First-principles data

H⁺ release from [Ru(NH3)(H2O)5]³⁺ to form [Ru(NH3)(OH)(H2O)4]²⁺ in aqueous solution / r2SCAN-D4/SMD//B3LYP-D4 with no outer waters and a literature proton hydration energy (remark: the same calculation in ωB97M-V/SMD missed its lab check; the method's mean absolute error on like measurements is 4.0 log units) / pK_a at 25 °C -6.4
pristine RuAl(110), surface Ru atom (bonded to 6 Al and 4 Ru, and to O of the adsorbate; 0.1 Å above the adsorbate-free surface's top heavy atom) beside intact adsorbed SiMe3(OH), coverage 1.00 × 10¹⁴ cm⁻² / r2SCAN ΔSCF on r2SCAN+rVV10 geometries (remark: its lab check passed, but had no case like this) / Ru 3d5/2 BE shift from the substrate signal 0.12 eV / initial-state contribution to the Ru 3d5/2 core-level shift relative to the substrate peak 0.26 eV / final-state (screening) contribution to the Ru 3d5/2 binding energy shift from the substrate line -0.14 eV
a shorted capacitor of tetragonal (P4mm) PbTiO3 (001) between Pt(001) electrodes, 17 cation planes thick, ending in PbO, fcc Pt strained to fit the film, abrupt single-domain model, with Ca in place of all the outermost cations at its top interface, polarized toward the top interface / LDA on r2SCAN+rVV10 geometries (remark: not checked against measurements; carriers spilled into the film in r2SCAN+rVV10, so barriers and fields reflect a pinned band edge, not the interface) / out-of-plane internal field E_int in the film (positive if parallel to the polarization) -3.8 MV/cm
amorphous In-Zn oxide (In:Zn = 2:1), O atom (bonded to 2 In and 1 Zn; to 3 In and 1 Zn without the defect; 1.82 Å from the defect) at an O vacancy holding one H (charge +1; as H on metal; the missing O was bonded to 3 In and 1 Zn; nearest metals Zn at 2.2 Å, In at 2.2 Å, In at 2.3 Å, In at 2.3 Å and Zn at 3.4 Å) / r2SCAN meta-GGA (remark: not checked against measurements; a learned potential made the glass; without the cell's charged background, about 0.2 eV higher per unit of positive charge; with the core hole its sign may differ) / initial-state O 1s core-level shift (CLS) from the mean O binding energy in the defect-free film -0.75 eV / initial-state ΔBE(O 1s) vs. the same atom without the defect -0.60 eV